Relaxed structures from a DFT study of a regular Si-Si bond near the interface of SiO2 on Si0.75Ge0.25(001) strained to Si

They can include metastable forms and reference structures, such as a clean host or a free molecule. Learned potentials proposed many of the starting structures, and made any amorphous part.

A reaction's end (Ge20H8O69Si113), relaxed in r2SCAN:
210
Lattice="10.8886 0 0 0 10.8886 0 0.5327 0.1803 30.2467" pbc="T T T"
O 2.817 8.202 0.148
O 8.329 2.715 0.241
Si 4.417 4.119 0.632
Si 1.66 7.105 0.589
Si 3.938 9.323 0.626
Si 1.29 1.286 0.709
Si 7.457 7.383 0.747
Si 9.147 9.111 0.736
Si 7.253 1.572 0.76
Si 9.446 3.784 0.827
Si 2.818 5.417 1.834
Si 5.584 8.206 1.933
Si 2.831 0.044 1.968
Si 8.325 5.53 1.957
Si 0.098 8.208 1.958
Si 5.688 2.774 2.053
Si 8.293 10.853 2.088
Si 0.047 2.611 2.17
Si 4.206 6.778 3.249
Si 4.218 1.408 3.32
Si 1.504 4.074 3.307
Si 1.471 9.557 3.336
Si 7.004 4.157 3.392
Si 9.702 6.811 3.366
Si 6.853 9.554 3.399
Si 9.613 1.281 3.512
Si 2.87 8.173 4.643
Si 2.875 2.763 4.702
Ge 0.14 5.413 4.748
Ge 5.533 5.449 4.735
Si 8.296 8.189 4.701
Si 8.311 2.758 4.772
Ge 0.123 10.823 4.833
Ge 5.508 10.912 4.781
Ge 1.517 1.399 6.141
Si 4.188 4.081 6.148
Ge 1.534 6.836 6.119
Ge 6.942 6.843 6.136
Si 4.152 9.501 6.129
Ge 6.929 1.412 6.167
Si 9.661 4.062 6.169
Si 9.607 9.479 6.182
Si 11.01 2.726 7.548
Si 5.543 2.756 7.541
Si 2.864 5.447 7.532
Si 8.299 5.43 7.51
Si 5.538 8.195 7.518
Si 11 8.153 7.521
Si 2.839 10.872 7.519
Si 8.288 10.887 7.537
Si 4.179 1.376 8.86
Si 9.631 1.371 8.908
Si 1.506 4.07 8.884
Si 6.943 4.084 8.889
Si 4.198 6.831 8.901
Si 9.646 6.789 8.87
Si 1.471 9.515 8.877
Si 6.909 9.536 8.885
Si 8.287 8.159 10.207
Si 2.872 2.732 10.255
Si 8.289 2.745 10.284
Ge 5.564 5.437 10.281
Ge 10.994 5.401 10.264
Si 2.841 8.201 10.265
Ge 5.514 10.907 10.263
Ge 10.986 10.859 10.285
Si 9.584 9.472 11.632
Ge 1.522 1.369 11.671
Ge 6.877 1.416 11.696
Si 4.206 4.06 11.676
Si 9.643 4.062 11.698
Ge 1.502 6.795 11.663
Ge 6.968 6.83 11.686
Si 4.155 9.563 11.679
Si 11.025 2.713 13.04
Si 2.899 5.424 13.045
Si 10.922 8.106 12.997
Si 5.547 8.229 12.991
Si 8.209 10.818 12.973
Si 8.32 5.43 13.09
Si 2.845 10.902 13.129
Si 5.516 2.78 13.154
Si 9.591 1.278 14.239
Si 1.407 9.426 14.309
Si 1.538 4.062 14.391
Si 4.264 6.858 14.353
Si 6.867 9.527 14.421
Si 6.956 4.133 14.495
Si 9.631 6.805 14.49
Si 4.163 1.419 14.559
Si 10.882 10.746 15.583
Si 8.345 2.639 15.68
Si 2.797 8.125 15.664
Ge 11.072 5.413 15.803
Si 8.257 8.221 15.801
Si 2.999 2.985 15.934
Ge 5.757 5.732 15.855
Ge 5.56 10.911 15.898
O 1.044 0.903 16.287
Si 10.03 3.631 16.954
Si 7.276 1.161 17.147
Si 4.192 4.595 17.097
Si 1.8 6.57 17.11
Si 3.937 9.577 17.054
Si 9.4 9.759 17.096
Si 0.755 2.025 17.422
O 2.256 2.665 17.424
Ge 6.919 7.198 17.506
O 8.345 10.904 17.649
O 3.01 5.605 17.653
H 2.948 10.483 17.684
H 9.594 3.999 18.313
O 6.788 2.022 18.446
O 4.981 3.969 18.379
O 1.092 7.233 18.418
O 9.973 8.976 18.422
Si 5.306 8.581 18.62
O 11.128 1.233 18.738
Si 6.3 3.408 19.124
H 2.948 1.325 19.151
O 7.515 4.491 19.159
O 9.584 6.418 19.171
Si 10.621 7.678 19.16
Si 8 6.04 19.377
O 5.857 9.891 19.468
H 2.895 0.774 19.64
O 4.748 7.533 19.764
Si 10.929 1.238 20.338
O 5.857 3.094 20.632
O 9.351 1.185 20.745
O 11.033 8.134 20.656
O 0.716 2.592 20.872
O 0.721 10.768 20.928
O 7.766 6.353 20.969
Si 5.65 10.394 21.002
O 4.69 0.783 21.182
O 3.292 2.984 21.315
Si 4.569 7.648 21.377
Si 4.748 2.358 21.542
O 1.593 4.961 21.64
Si 10.968 9.441 21.609
O 7.086 10.831 21.561
O 3.042 7.258 21.731
Si 1.791 3.342 21.807
O 4.96 9.164 21.811
Si 8.619 0.257 21.866
O 9.405 9.734 21.924
O 5.526 6.631 22.183
Si 7.041 6.127 22.408
Si 2.332 6.066 22.562
O 7.057 4.573 22.887
O 0.852 9.159 22.991
O 5.256 2.581 23.062
O 8.71 1.009 23.284
O 1.484 2.821 23.304
O 3.478 5.246 23.358
O 7.706 7.013 23.592
O 1.338 6.684 23.67
Si 6.258 3.557 23.877
H 1.952 3.21 24.05
Si 0.685 8.072 24.175
O 10.027 7.789 24.463
O 7.243 2.615 24.744
Si 8.095 1.237 24.751
O 5.392 4.452 24.912
Si 3.937 5.145 24.893
Si 8.595 7.256 24.923
O 7.179 10.835 25.158
O 1.374 8.62 25.511
O 2.792 4.2 25.556
O 4.017 6.608 25.562
O 8.741 5.848 25.73
O 9.343 1.43 25.761
O 7.971 8.399 25.897
O 5.446 8.843 25.947
H 2.82 10.622 26.068
Si 6.887 9.578 26.151
O 0.77 2.708 26.38
Si 4.539 7.687 26.654
Si 2.145 9.461 26.656
Si 2.046 3.581 26.849
Si 10.169 2.256 26.871
O 9.364 3.633 27.193
Si 8.973 5.212 27.203
O 3.256 8.442 27.295
O 3.109 2.626 27.598
O 5.279 4.166 27.65
O 6.931 10.194 27.656
O 1.629 4.808 27.804
O 5.393 6.848 27.757
O 1.083 9.985 27.763
O 10.18 6.051 27.918
O 5.373 1.459 27.962
O 7.598 5.376 28.031
O 10.364 1.229 28.117
Si 4.569 2.83 28.254
Si 6.018 5.459 28.319
Si 6.154 0.248 28.718
Si 0.578 5.552 28.777
Si 11.027 10.793 28.797
O 9.916 9.775 29.407
O 1.377 6.756 29.501
O 5.101 10.213 29.533
H 7.707 7.329 29.559
O 7.219 0.955 29.699
O 4.435 3.121 29.843
O 10.917 4.473 29.838
O 5.774 5.375 29.928
H 2.348 2.423 29.979
O 0.979 0.349 30.099

A reaction's end (Ge20H8O69Si113), relaxed in r2SCAN:
210
Lattice="10.8886 0 0 0 10.8886 0 0.5327 0.1803 30.2467" pbc="T T T"
O 8.336 2.702 0.244
O 2.824 8.185 0.151
Si 4.409 4.107 0.634
Si 1.666 7.092 0.597
Si 3.94 9.31 0.633
Si 1.291 1.268 0.707
Si 9.149 9.097 0.741
Si 7.256 1.562 0.761
Si 9.454 3.769 0.832
Si 7.46 7.37 0.751
Si 2.822 5.405 1.845
Si 5.59 8.194 1.937
Si 2.833 0.03 1.969
Si 5.69 2.764 2.049
Si 8.331 5.517 1.957
Si 0.103 8.198 1.961
Si 8.299 10.842 2.09
Si 0.057 2.597 2.172
Si 4.225 1.393 3.317
Si 1.511 4.058 3.314
Si 4.216 6.766 3.255
Si 1.478 9.546 3.34
Si 7.01 4.145 3.389
Si 9.71 6.797 3.366
Si 6.862 9.541 3.402
Si 9.624 1.268 3.515
Si 2.881 8.163 4.645
Si 2.887 2.745 4.702
Ge 0.148 5.402 4.75
Ge 5.546 5.438 4.74
Si 8.308 8.177 4.702
Si 8.32 2.749 4.77
Ge 0.137 10.815 4.839
Ge 5.517 10.901 4.78
Si 4.202 4.061 6.144
Ge 1.546 6.823 6.117
Ge 6.96 6.831 6.141
Si 4.166 9.489 6.13
Ge 1.536 1.385 6.152
Ge 6.941 1.4 6.162
Si 9.67 4.052 6.169
Si 9.623 9.466 6.181
Si 0.137 2.725 7.546
Si 5.56 2.743 7.54
Si 2.877 5.428 7.52
Si 8.317 5.42 7.52
Si 11.017 8.141 7.522
Si 5.556 8.186 7.518
Si 2.86 10.854 7.531
Si 8.305 10.878 7.528
Si 4.204 1.365 8.866
Si 9.651 1.362 8.893
Si 1.515 4.073 8.888
Si 6.96 4.07 8.892
Si 4.215 6.805 8.882
Si 9.669 6.784 8.88
Si 1.493 9.488 8.886
Si 6.934 9.529 8.88
Si 2.881 2.726 10.242
Si 8.309 8.157 10.21
Si 8.324 2.738 10.276
Ge 5.576 5.426 10.276
Ge 11.022 5.416 10.291
Si 2.863 8.147 10.261
Ge 5.555 10.9 10.267
Ge 11.002 10.851 10.27
Si 4.195 9.508 11.633
Si 9.613 9.471 11.632
Ge 1.534 1.36 11.65
Ge 6.931 1.413 11.698
Si 4.203 4.058 11.663
Si 9.666 4.059 11.7
Ge 1.541 6.778 11.732
Ge 6.985 6.82 11.675
Si 11.07 2.73 13.035
Si 5.577 8.211 12.998
Si 10.962 8.151 13.029
Si 8.257 10.812 12.994
Si 2.896 10.862 13.034
Si 5.515 2.764 13.102
Si 2.904 5.345 13.123
Si 8.336 5.436 13.085
Si 9.647 1.304 14.239
Si 1.467 9.495 14.335
Si 4.158 1.377 14.437
Si 6.926 4.134 14.448
Si 4.27 6.853 14.36
Si 6.898 9.521 14.433
Si 1.603 3.917 14.509
Si 9.666 6.817 14.474
Si 8.298 2.638 15.609
Si 11.029 10.906 15.637
Si 2.813 8.135 15.674
Ge 11.084 5.387 15.757
Si 8.354 8.277 15.797
Ge 5.81 5.776 15.857
Ge 5.546 10.915 15.861
Si 2.777 2.398 16.169
H 3.932 3.603 16.219
O 1.148 1.209 16.345
Si 9.848 3.743 16.913
Si 7.262 1.178 17.107
H 3.641 1.571 17.096
Si 1.766 6.574 17.08
Si 3.954 9.579 17.077
Si 9.489 9.852 17.104
Si 4.279 4.728 17.221
Ge 7 7.241 17.505
Si 0.583 2.265 17.559
O 1.983 3.064 17.581
O 3.002 5.622 17.622
O 8.374 10.957 17.618
H 2.945 10.412 17.79
H 9.351 4.177 18.22
O 6.803 2.084 18.393
O 1.083 7.236 18.402
O 10.006 9.028 18.431
O 4.976 4.03 18.484
Si 5.352 8.584 18.61
O 11.035 1.272 18.758
Si 6.317 3.417 19.163
O 9.586 6.466 19.217
Si 10.634 7.713 19.164
O 7.493 4.531 19.255
Si 8.004 6.08 19.424
O 5.909 9.882 19.474
O 4.782 7.526 19.746
Si 10.851 1.275 20.366
O 5.865 3.021 20.643
O 11.066 8.17 20.654
O 9.275 1.223 20.772
O 0.651 2.632 20.87
O 0.66 10.816 20.945
O 7.766 6.399 21.014
Si 5.61 10.403 20.986
O 4.592 0.763 21.083
O 3.251 2.986 21.234
Si 4.559 7.648 21.354
Si 4.689 2.325 21.499
O 1.571 4.979 21.616
Si 10.919 9.47 21.603
O 7.003 10.9 21.613
O 3.028 7.261 21.688
Si 1.768 3.362 21.775
O 4.93 9.168 21.791
O 9.332 9.723 21.845
Si 8.56 0.258 21.873
O 5.497 6.635 22.183
Si 7.006 6.12 22.425
Si 2.307 6.087 22.535
O 6.994 4.551 22.859
O 5.175 2.546 23.029
O 0.769 9.209 23.007
O 8.727 0.945 23.316
O 1.501 2.829 23.274
O 3.441 5.261 23.344
O 1.311 6.724 23.627
O 7.65 6.975 23.64
Si 6.196 3.518 23.837
H 1.96 3.226 24.022
Si 0.638 8.089 24.165
O 9.986 7.777 24.449
O 7.193 2.575 24.687
Si 8.068 1.214 24.758
O 5.34 4.408 24.886
Si 3.902 5.133 24.877
Si 8.568 7.237 24.946
O 7.155 10.813 25.169
O 2.747 4.196 25.534
O 1.332 8.616 25.507
O 4.007 6.588 25.559
O 9.294 1.444 25.783
O 8.747 5.833 25.75
O 7.952 8.379 25.923
O 5.425 8.829 25.955
H 2.804 10.601 26.052
Si 6.866 9.56 26.166
O 0.745 2.693 26.386
Si 2.121 9.448 26.648
Si 4.517 7.67 26.654
Si 2.024 3.572 26.839
Si 10.145 2.249 26.889
O 9.354 3.629 27.227
Si 8.966 5.208 27.229
O 3.225 8.42 27.283
O 3.102 2.627 27.579
O 5.277 4.158 27.646
O 6.915 10.182 27.666
O 1.615 4.802 27.793
O 5.37 6.838 27.763
O 1.072 9.981 27.76
O 10.169 6.048 27.948
O 5.361 1.452 27.965
O 7.585 5.382 28.041
O 10.345 1.214 28.126
Si 4.558 2.826 28.249
Si 6.004 5.454 28.324
Si 6.145 0.244 28.725
Si 0.578 5.541 28.786
Si 11.016 10.78 28.801
O 9.911 9.755 29.409
O 1.387 6.739 29.508
O 5.093 10.21 29.541
H 7.708 7.321 29.563
O 7.216 0.951 29.698
O 4.418 3.12 29.837
O 10.93 4.453 29.845
O 5.761 5.368 29.931
H 2.346 2.396 29.967
O 0.969 0.334 30.104

A reaction's end (Ge20H8O69Si113), relaxed in HSE06:
210
Lattice="10.8886 0 0 0 10.8886 0 0.5327 0.1803 30.2467" pbc="T T T"
O 2.829 8.192 0.175
O 8.333 2.713 0.271
Si 4.415 4.124 0.641
Si 1.672 7.097 0.609
Si 3.947 9.315 0.648
Si 1.293 1.269 0.717
Si 7.257 1.567 0.771
Si 7.47 7.378 0.782
Si 9.159 9.107 0.759
Si 9.45 3.778 0.853
Si 2.83 5.42 1.857
Si 2.829 0.029 1.983
Si 8.331 5.522 1.984
Si 0.107 8.198 1.973
Si 5.594 8.201 1.954
Si 5.687 2.768 2.054
Si 8.299 10.85 2.099
Si 0.06 2.603 2.181
Si 4.221 1.402 3.324
Si 1.515 4.069 3.317
Si 4.214 6.777 3.266
Si 7.005 4.146 3.399
Si 9.711 6.806 3.381
Si 1.477 9.545 3.351
Si 6.864 9.55 3.41
Si 9.621 1.277 3.52
Si 2.888 2.761 4.706
Ge 5.54 5.443 4.742
Si 2.88 8.17 4.656
Si 8.307 8.188 4.707
Si 8.319 2.755 4.776
Ge 0.152 5.408 4.758
Ge 0.13 10.817 4.84
Ge 5.516 10.911 4.786
Ge 1.53 1.397 6.14
Ge 1.545 6.832 6.13
Ge 6.951 6.837 6.136
Si 4.162 9.499 6.137
Ge 6.939 1.409 6.173
Si 4.198 4.077 6.156
Si 9.67 4.057 6.173
Si 9.615 9.475 6.189
Si 0.137 2.724 7.545
Si 5.556 2.756 7.544
Si 2.877 5.445 7.538
Si 8.308 5.427 7.509
Si 5.55 8.19 7.517
Si 11.01 8.153 7.526
Si 2.852 10.875 7.521
Si 8.3 10.884 7.541
Si 4.191 1.38 8.86
Si 9.652 1.37 8.901
Si 1.52 4.067 8.883
Si 6.958 4.082 8.89
Si 4.211 6.831 8.902
Si 9.65 6.79 8.865
Si 1.484 9.52 8.873
Si 6.922 9.527 8.88
Si 8.298 8.159 10.207
Ge 5.53 10.901 10.249
Si 2.889 2.739 10.256
Si 8.318 2.745 10.271
Ge 5.576 5.434 10.28
Ge 11 5.402 10.25
Si 2.856 8.211 10.255
Ge 11.003 10.861 10.287
Ge 1.494 6.815 11.638
Si 9.6 9.468 11.63
Ge 1.542 1.373 11.672
Ge 6.92 1.395 11.665
Si 4.22 4.062 11.683
Si 9.661 4.064 11.693
Ge 6.976 6.832 11.686
Si 4.165 9.571 11.673
Si 11.044 2.722 13.038
Si 2.881 5.462 13.026
Si 10.933 8.111 12.999
Si 5.553 8.238 12.984
Si 8.233 10.811 12.968
Si 5.565 2.739 13.118
Si 8.34 5.435 13.08
Si 2.861 10.904 13.13
Si 9.613 1.284 14.227
Si 1.418 9.436 14.309
Si 1.546 4.069 14.403
H 3.905 4.225 14.398
Si 4.258 6.898 14.358
Si 6.879 9.523 14.411
Si 6.991 4.129 14.48
Si 9.64 6.807 14.488
Si 4.191 1.413 14.551
H 4.599 3.993 14.637
Si 10.885 10.749 15.574
Si 8.38 2.644 15.667
Si 2.803 8.164 15.693
Ge 11.083 5.42 15.804
Si 8.254 8.214 15.794
Ge 5.763 5.746 15.854
Ge 5.578 10.905 15.887
Si 3.018 2.972 15.988
O 1.045 0.877 16.314
Si 10.066 3.62 16.953
Si 7.289 1.173 17.12
Si 4.19 4.614 17.129
Si 1.805 6.587 17.115
Si 3.96 9.61 17.091
Si 9.394 9.76 17.074
Si 0.779 2.001 17.447
O 2.287 2.604 17.462
Ge 6.935 7.181 17.508
O 8.356 10.918 17.623
O 3.013 5.631 17.669
H 3.034 10.545 17.785
H 9.611 3.999 18.302
O 6.783 2.048 18.4
O 5.014 4.034 18.405
O 1.082 7.244 18.413
O 9.965 8.971 18.394
Si 5.336 8.574 18.621
O 11.154 1.233 18.772
Si 6.321 3.42 19.116
O 7.553 4.48 19.168
O 9.588 6.433 19.198
Si 10.617 7.695 19.155
Si 8.013 6.033 19.394
O 5.918 9.87 19.463
O 4.76 7.547 19.772
Si 10.908 1.268 20.362
O 5.863 3.083 20.61
O 11.037 8.177 20.638
O 9.325 1.219 20.75
O 0.679 2.632 20.885
O 4.633 0.794 21.035
O 7.754 6.332 20.981
Si 5.633 10.421 20.963
O 0.692 10.81 20.972
O 3.266 2.994 21.236
Si 4.572 7.683 21.379
Si 4.715 2.351 21.469
O 1.596 4.985 21.64
Si 10.926 9.468 21.601
O 7.034 10.912 21.569
O 3.049 7.28 21.73
Si 8.586 0.274 21.85
Si 1.789 3.367 21.787
O 4.938 9.209 21.791
O 9.347 9.738 21.852
O 5.535 6.694 22.204
Si 7.027 6.123 22.418
Si 2.33 6.094 22.558
O 6.981 4.567 22.88
O 5.205 2.544 23
O 0.774 9.184 22.999
O 8.725 0.963 23.294
O 1.528 2.83 23.284
O 3.466 5.272 23.361
O 7.726 6.97 23.608
O 1.332 6.721 23.653
Si 6.197 3.513 23.837
H 1.965 3.242 24.033
Si 0.664 8.091 24.177
O 10.024 7.779 24.505
Si 8.08 1.22 24.741
O 7.198 2.572 24.681
O 5.327 4.365 24.901
Si 3.913 5.13 24.894
Si 8.592 7.239 24.946
O 7.178 10.819 25.17
O 2.737 4.221 25.55
O 1.377 8.653 25.493
O 4.046 6.579 25.575
O 9.312 1.459 25.757
O 8.745 5.841 25.763
O 7.951 8.385 25.904
O 5.437 8.834 25.966
H 2.836 10.625 26.104
Si 6.876 9.569 26.164
O 0.758 2.697 26.399
Si 4.537 7.67 26.664
Si 2.145 9.457 26.662
Si 10.153 2.249 26.878
Si 2.03 3.58 26.852
O 9.363 3.628 27.222
Si 8.977 5.207 27.233
O 3.241 8.414 27.285
O 3.12 2.642 27.58
O 5.303 4.161 27.664
O 6.913 10.196 27.663
O 1.618 4.79 27.825
O 5.39 6.842 27.775
O 1.08 9.968 27.771
O 10.184 6.041 27.948
O 5.361 1.46 27.998
O 10.344 1.196 28.101
O 7.604 5.384 28.057
Si 4.568 2.84 28.262
Si 6.024 5.459 28.337
Si 6.152 0.248 28.737
Si 0.582 5.542 28.803
Si 11.022 10.779 28.799
O 9.925 9.759 29.428
O 1.394 6.735 29.526
H 7.724 7.318 29.595
O 5.113 10.211 29.564
O 7.225 0.952 29.709
O 4.409 3.15 29.844
O 10.919 4.474 29.871
O 5.776 5.376 29.942
H 2.38 2.397 29.998
O 0.971 0.358 30.092

A reaction's end (Ge20H8O69Si113), relaxed in HSE06:
210
Lattice="10.8886 0 0 0 10.8886 0 0.5327 0.1803 30.2467" pbc="T T T"
O 2.809 8.191 0.155
O 8.309 2.714 0.253
Si 4.402 4.127 0.634
Si 1.654 7.096 0.595
Si 3.927 9.314 0.624
Si 1.272 1.269 0.705
Si 9.137 9.107 0.732
Si 7.235 1.571 0.763
Si 9.431 3.774 0.836
Si 7.448 7.375 0.756
Si 2.807 5.416 1.842
Si 5.569 8.193 1.929
Si 2.805 0.021 1.965
Si 5.662 2.764 2.047
Si 8.305 5.518 1.961
Si 0.08 8.195 1.952
Si 8.273 10.844 2.08
Si 10.919 2.592 2.167
Si 4.19 6.771 3.249
Si 4.191 1.394 3.307
Si 1.484 4.061 3.293
Si 1.45 9.538 3.333
Si 6.98 4.144 3.385
Si 9.682 6.8 3.358
Si 6.834 9.542 3.387
Si 9.591 1.266 3.505
Si 2.847 8.155 4.637
Si 2.846 2.746 4.682
Ge 0.117 5.393 4.734
Ge 5.506 5.431 4.729
Si 8.271 8.175 4.684
Si 8.284 2.741 4.758
Ge 0.096 10.802 4.823
Ge 5.48 10.895 4.765
Ge 1.49 1.383 6.123
Si 4.15 4.057 6.129
Ge 1.509 6.813 6.106
Ge 6.917 6.828 6.12
Si 4.126 9.483 6.117
Ge 6.899 1.394 6.151
Si 9.633 4.043 6.151
Si 9.575 9.459 6.167
Si 5.496 2.73 7.514
Si 10.976 2.705 7.526
Si 2.832 5.419 7.517
Si 8.267 5.407 7.488
Si 10.965 8.127 7.497
Si 5.51 8.174 7.501
Si 2.808 10.851 7.498
Si 8.252 10.862 7.519
Si 4.147 1.344 8.843
Si 6.888 4.066 8.845
Si 9.611 6.767 8.845
Si 1.435 9.492 8.842
Si 9.595 1.35 8.877
Si 1.469 4.042 8.866
Si 4.168 6.806 8.875
Si 6.879 9.509 8.87
Si 2.837 2.701 10.228
Si 8.219 2.717 10.22
Ge 10.953 5.38 10.239
Si 8.256 8.13 10.188
Si 2.803 8.175 10.221
Ge 10.943 10.824 10.249
Ge 5.535 5.42 10.261
Ge 5.476 10.865 10.253
Ge 1.487 1.322 11.629
Si 4.167 4.037 11.638
Si 9.537 4.051 11.618
Ge 1.468 6.784 11.627
Si 9.551 9.438 11.614
Ge 6.849 1.382 11.667
Ge 6.936 6.815 11.679
Si 4.115 9.502 11.659
Si 10.892 2.661 12.892
Si 2.853 5.404 12.997
Si 10.892 8.08 12.984
Si 5.499 8.18 13.006
Si 8.161 10.764 12.954
Si 5.479 2.75 13.101
Si 8.28 5.415 13.087
Si 2.795 10.828 13.092
Si 9.566 1.228 14.181
Si 1.343 4.051 14.172
Si 1.384 9.363 14.329
Si 4.239 6.782 14.376
Si 6.813 9.502 14.433
Si 4.13 1.353 14.46
Si 6.901 4.099 14.461
Si 9.603 6.801 14.492
Si 8.325 2.613 15.579
Si 2.795 2.935 15.575
H 3.71 4.12 15.573
Si 10.855 10.729 15.558
Si 2.812 8.076 15.694
Ge 11.084 5.39 15.76
Si 8.215 8.207 15.819
Ge 5.717 5.636 15.912
Ge 5.524 10.936 15.902
O 1.031 0.846 16.294
Si 9.988 3.608 16.852
Si 7.258 1.237 17.118
O 2.19 2.801 17.124
Si 1.873 6.463 17.124
Si 3.956 9.554 17.076
Si 9.351 9.789 17.075
Si 0.754 2.058 17.335
H 4.305 3.114 17.389
Si 4.405 4.577 17.521
Ge 6.959 7.098 17.544
O 8.32 10.966 17.636
O 3.034 5.467 17.737
H 2.993 10.431 17.798
H 9.53 4.002 18.189
O 6.77 2.254 18.311
O 1.129 7.213 18.363
O 10.014 9.004 18.36
Si 5.357 8.55 18.614
O 0.41 1.357 18.749
O 5.368 4.595 18.852
Si 10.702 7.743 19.125
O 9.676 6.491 19.244
Si 6.523 3.536 19.282
O 7.866 4.433 19.431
O 5.908 9.882 19.429
Si 8.129 6.047 19.477
O 4.741 7.573 19.781
Si 11.008 1.34 20.334
O 11.17 8.258 20.58
O 9.42 1.278 20.709
O 6.042 2.947 20.685
O 0.774 2.688 20.891
Si 5.689 10.425 20.945
O 0.785 10.875 20.942
O 7.817 6.443 21.034
O 4.664 0.774 21.091
O 3.385 3.042 21.166
Si 4.612 7.701 21.391
Si 4.792 2.337 21.493
O 7.117 10.94 21.461
O 1.692 5.021 21.62
Si 11.016 9.529 21.562
Si 8.657 0.32 21.786
Si 1.915 3.407 21.762
O 3.087 7.347 21.779
O 5.055 9.206 21.806
O 9.432 9.791 21.787
O 5.551 6.675 22.194
Si 7.056 6.163 22.441
Si 2.371 6.136 22.57
O 7.023 4.598 22.884
O 5.21 2.581 23.038
O 0.817 9.222 22.98
O 8.736 0.987 23.247
O 1.701 2.841 23.254
O 3.496 5.311 23.385
O 1.327 6.741 23.633
O 7.708 7.019 23.647
Si 6.231 3.548 23.845
H 2.123 3.258 24.009
Si 0.679 8.124 24.154
O 10.033 7.827 24.479
Si 8.104 1.231 24.704
O 7.233 2.593 24.67
O 5.374 4.412 24.912
Si 3.947 5.154 24.913
Si 8.614 7.28 24.958
O 7.2 10.832 25.139
O 1.399 8.668 25.473
O 2.777 4.225 25.554
O 4.054 6.601 25.596
O 9.341 1.459 25.716
O 8.774 5.873 25.757
O 7.987 8.42 25.93
O 5.463 8.846 25.956
H 2.826 10.66 26.096
Si 6.895 9.596 26.152
O 0.762 2.71 26.366
Si 2.149 9.482 26.648
Si 4.553 7.7 26.671
Si 10.16 2.257 26.846
Si 2.029 3.589 26.836
O 9.362 3.634 27.188
Si 8.971 5.211 27.219
O 3.258 8.458 27.28
O 3.097 2.644 27.585
O 6.911 10.232 27.646
O 5.264 4.184 27.658
O 1.599 4.801 27.8
O 5.395 6.868 27.788
O 1.069 9.971 27.751
O 5.346 1.477 27.984
O 7.586 5.371 28.025
O 10.162 6.042 27.962
O 10.343 1.207 28.073
Si 4.547 2.851 28.256
Si 6.012 5.468 28.331
Si 6.133 0.263 28.723
Si 0.569 5.537 28.795
Si 11.009 10.786 28.775
O 9.907 9.77 29.404
O 1.382 6.732 29.512
O 5.095 10.214 29.54
H 7.702 7.315 29.569
O 7.198 0.961 29.703
O 4.394 3.152 29.839
O 10.917 4.462 29.862
O 5.774 5.373 29.937
H 2.365 2.405 29.998
O 0.957 0.361 30.07
